{"formula": "V_O near the SiO₂/Si(001) interface, model 2", "case": "1.4 Å into the Si from interface 1, total charge 0, reaction: Si-Si + H2 → Si-H + H-Si", "xc": "RPBE", "remark": "one path at one site in one model; may include a change elsewhere in the stack; the reactants have a lower arrangement; not checked against measurements", "energy change from the isolated neutral site and gaseous H₂ to the initial state [eV]": 0.43}
{"formula": "O vacancy near the amorphous SiO₂/amorphous InGaZnO₄ interface", "case": "0.3 Å into the amorphous SiO2 from interface 1, total charge 0, reaction: the O vacancy + H2 → 2 H on its cations", "xc": "HISS", "remark": "one path at one site in one model; may include a change elsewhere in the stack; not checked against measurements", "energy change from the isolated neutral site and gaseous H₂ to the initial state [eV]": 0.45, "apparent activation energy relative to the separated neutral site and gas-phase H₂ [eV]": 1.77, "FS energy referenced to the separated reactants, neutral site and gas-phase H₂ [eV]": -0.82}
{"formula": "regular Si–O bond near the interface between amorphous SiO₂ and amorphous HfO₂ on top of it", "case": "1.3 Å into the amorphous SiO2 from interface 1, total charge 0, reaction: Si-O + H2 → Si-H + H-O", "xc": "HISS", "remark": "one path at one site in one model; not checked against measurements", "energy change from the isolated neutral site and gaseous H₂ to the initial state [eV]": 0.07, "apparent activation energy relative to the separated neutral site and gas-phase H₂ [eV]": 4.22}